First-principles data

r2SCAN meta-GGA predicts that orthorhombic Sr2Ge has a lattice thermal conductivity in its best direction at 300 K by the Boltzmann equation in r2SCAN of 1.26 W/(m K) and a rise in the lattice thermal conductivity in r2SCAN at 300 K with one isotope of each element of 0.8 %.
r2SCAN+rVV10 gives rucklidgeite (PbBi2Te4) a lattice thermal conductivity in its best direction at 300 K by the Boltzmann equation in r2SCAN of 1.53 W/(m K).
r2SCAN+rVV10 gives Cu2CdSiTe2Se2 (space group C2) a lattice thermal conductivity in its best direction at 300 K by the Boltzmann equation in r2SCAN of 3.78 W/(m K).
r2SCAN meta-GGA predicts that LuTiTaO6 (space group P21/c) has a lattice thermal conductivity in its best direction at 300 K by the Boltzmann equation in r2SCAN of 4.31 W/(m K).
r2SCAN+rVV10 gives ordered Mg0.5Hg0.5S (space group P-4m2) a lattice thermal conductivity in its best direction at 300 K by the Boltzmann equation in r2SCAN of 2.77 W/(m K).
r2SCAN meta-GGA predicts that chalcopyrite MgSiP2 has a lattice thermal conductivity in its best direction at 300 K by the Boltzmann equation in r2SCAN of 26.66 W/(m K).
r2SCAN meta-GGA gives pyrochlore Cd2Ta2O7 a lattice thermal conductivity in its best direction at 300 K by the Boltzmann equation in r2SCAN of 2.00 W/(m K).
r2SCAN+rVV10 predicts that wurtzite CdSe (space group P63mc) has a lattice thermal conductivity in its best direction at 300 K by the Boltzmann equation in r2SCAN of 5.56 W/(m K).
r2SCAN meta-GGA gives Sm3GaO6 (space group Cmc21) a lattice thermal conductivity in its best direction at 300 K by the Boltzmann equation in r2SCAN of 6.23 W/(m K) and a rise in the lattice thermal conductivity in r2SCAN at 300 K with one isotope of each element of 0.98 %.
r2SCAN meta-GGA gives In2GeSe (space group I-42d) a lattice thermal conductivity in its best direction at 300 K by the Boltzmann equation in r2SCAN of 6.20 W/(m K).
r2SCAN meta-GGA gives Ru2Ge3 (space group Pbcn) a lattice thermal conductivity in its best direction at 300 K by the Boltzmann equation in r2SCAN of 3.18 W/(m K).
r2SCAN meta-GGA predicts that Zr2TiO6 (space group P42/mnm) has a lattice thermal conductivity in its best direction at 300 K by the Boltzmann equation in r2SCAN of 5.05 W/(m K).
r2SCAN+rVV10 gives CdGaSbTe (space group R3m) (temperature: 300, grain: 50) a lattice thermal conductivity in its best direction at 300 K by the Boltzmann equation in r2SCAN of 7.35 W/(m K), a mean lattice thermal conductivity with one isotope of each element at 300 K by the Boltzmann equation in r2SCAN of 6.96 W/(m K), a share of the heat-carrying phonons' scattering that is by four-phonon collisions at 300 K by the Boltzmann equation in r2SCAN of 21.6 %, a free path beyond which half of the heat is carried at 300 K by the Boltzmann equation in r2SCAN of 52.5 nm, a lattice thermal conductivity along a at 300 K by the Boltzmann equation in r2SCAN of 7.35 W/(m K) and a lattice thermal conductivity along b at 300 K by the Boltzmann equation in r2SCAN of 7.35 W/(m K).
r2SCAN meta-GGA gives LiAlTe2 (space group I-42d) a lattice thermal conductivity in its best direction at 300 K by the Boltzmann equation in r2SCAN of 8.60 W/(m K).
r2SCAN meta-GGA gives pyrochlore La2Hf2O7 (space group Fd-3m) (temperature: 300) a lattice thermal conductivity in its best direction at 300 K by the Boltzmann equation in r2SCAN of 2.96 W/(m K), a mean lattice thermal conductivity with one isotope of each element at 300 K by the Boltzmann equation in r2SCAN of 2.96 W/(m K), a share of the heat-carrying phonons' scattering that is by four-phonon collisions at 300 K by the Boltzmann equation in r2SCAN of 15.7 %, a free path beyond which half of the heat is carried at 300 K by the Boltzmann equation in r2SCAN of 24.7 nm, a lattice thermal conductivity along a at 300 K by the Boltzmann equation in r2SCAN of 2.96 W/(m K) and a lattice thermal conductivity along b at 300 K by the Boltzmann equation in r2SCAN of 2.96 W/(m K).
r2SCAN meta-GGA gives Ca2PtO4 (space group Pbam) (temperature: 300, grain: 20) a lattice thermal conductivity in its best direction at 300 K by the Boltzmann equation in r2SCAN of 29.96 W/(m K), a mean lattice thermal conductivity with one isotope of each element at 300 K by the Boltzmann equation in r2SCAN of 16.78 W/(m K), a share of the heat-carrying phonons' scattering that is by four-phonon collisions at 300 K by the Boltzmann equation in r2SCAN of 7.0 %, a free path beyond which half of the heat is carried at 300 K by the Boltzmann equation in r2SCAN of 43.9 nm, a lattice thermal conductivity along a at 300 K by the Boltzmann equation in r2SCAN of 8.44 W/(m K) and a lattice thermal conductivity along b at 300 K by the Boltzmann equation in r2SCAN of 11.41 W/(m K).
r2SCAN+rVV10 predicts that Li2ZnSnS4 (space group Pc) has a lattice thermal conductivity in its best direction at 300 K by the Boltzmann equation in r2SCAN of 8.58 W/(m K).
r2SCAN meta-GGA gives AgMg2GaS4 (space group I-42m) a lattice thermal conductivity in its best direction at 300 K by the Boltzmann equation in r2SCAN of 3.68 W/(m K).
r2SCAN+rVV10 predicts that Zn2TeS (space group I-42d) (temperature: 300) has a lattice thermal conductivity in its best direction at 300 K by the Boltzmann equation in r2SCAN of 13.92 W/(m K), a mean lattice thermal conductivity with one isotope of each element at 300 K by the Boltzmann equation in r2SCAN of 14.82 W/(m K), a share of the heat-carrying phonons' scattering that is by four-phonon collisions at 300 K by the Boltzmann equation in r2SCAN of 20.0 %, a free path beyond which half of the heat is carried at 300 K by the Boltzmann equation in r2SCAN of 198.4 nm, a lattice thermal conductivity along a at 300 K by the Boltzmann equation in r2SCAN of 13.87 W/(m K) and a lattice thermal conductivity along b at 300 K by the Boltzmann equation in r2SCAN of 13.87 W/(m K).
r2SCAN meta-GGA predicts that TiGe2O6 (space group C2/c) has a lattice thermal conductivity in its best direction at 300 K by the Boltzmann equation in r2SCAN of 4.86 W/(m K).
r2SCAN meta-GGA gives MgZrO3 (space group R-3) (temperature: 300) a lattice thermal conductivity in its best direction at 300 K by the Boltzmann equation in r2SCAN of 9.28 W/(m K), a mean lattice thermal conductivity with one isotope of each element at 300 K by the Boltzmann equation in r2SCAN of 9.07 W/(m K), a share of the heat-carrying phonons' scattering that is by four-phonon collisions at 300 K by the Boltzmann equation in r2SCAN of 4.5 %, a free path beyond which half of the heat is carried at 300 K by the Boltzmann equation in r2SCAN of 61.8 nm, a lattice thermal conductivity along a at 300 K by the Boltzmann equation in r2SCAN of 8.76 W/(m K) and a lattice thermal conductivity along b at 300 K by the Boltzmann equation in r2SCAN of 8.76 W/(m K).
r2SCAN+rVV10 gives KLuZnTe3 (space group Cmcm) a lattice thermal conductivity in its best direction at 300 K by the Boltzmann equation in r2SCAN of 2.36 W/(m K).
r2SCAN+rVV10 gives RbPSe3 (space group P3121) a lattice thermal conductivity in its best direction at 300 K by the Boltzmann equation in r2SCAN of 0.40 W/(m K).
r2SCAN meta-GGA predicts that SrZnOS (space group P63mc) has a lattice thermal conductivity in its best direction at 300 K by the Boltzmann equation in r2SCAN of 6.15 W/(m K).
r2SCAN meta-GGA gives Au4GeO4 (space group P42/n) a lattice thermal conductivity in its best direction at 300 K by the Boltzmann equation in r2SCAN of 2.46 W/(m K).
r2SCAN meta-GGA predicts that LiTlPbO4 (space group Imma) has a lattice thermal conductivity in its best direction at 300 K by the Boltzmann equation in r2SCAN of 3.70 W/(m K).
r2SCAN meta-GGA gives ZnGa2GeN4 (space group I-42m) a lattice thermal conductivity in its best direction at 300 K by the Boltzmann equation in r2SCAN of 88.60 W/(m K).
r2SCAN meta-GGA gives LiMgBN2 (space group I-4m2) a lattice thermal conductivity in its best direction at 300 K by the Boltzmann equation in r2SCAN of 36.85 W/(m K).
r2SCAN+rVV10 predicts that LaOI (space group P4/nmm) has a lattice thermal conductivity in its best direction at 300 K by the Boltzmann equation in r2SCAN of 8.46 W/(m K).
r2SCAN+rVV10 predicts that NaAlPH (space group P3m1) (temperature: 300) has a lattice thermal conductivity in its best direction at 300 K by the Boltzmann equation in r2SCAN of 4.83 W/(m K), a mean lattice thermal conductivity with one isotope of each element at 300 K by the Boltzmann equation in r2SCAN of 4.03 W/(m K), a share of the heat-carrying phonons' scattering that is by four-phonon collisions at 300 K by the Boltzmann equation in r2SCAN of 28.1 %, a free path beyond which half of the heat is carried at 300 K by the Boltzmann equation in r2SCAN of 9.0 nm, a lattice thermal conductivity along a at 300 K by the Boltzmann equation in r2SCAN of 4.83 W/(m K) and a lattice thermal conductivity along b at 300 K by the Boltzmann equation in r2SCAN of 4.83 W/(m K).
r2SCAN meta-GGA gives AgZn2BO4 (space group I-42m) a lattice thermal conductivity in its best direction at 300 K by the Boltzmann equation in r2SCAN of 7.32 W/(m K).
r2SCAN meta-GGA gives ordered Ga0.5Al1.5O3 (space group P-1) a lattice thermal conductivity in its best direction at 300 K by the Boltzmann equation in r2SCAN of 25.22 W/(m K).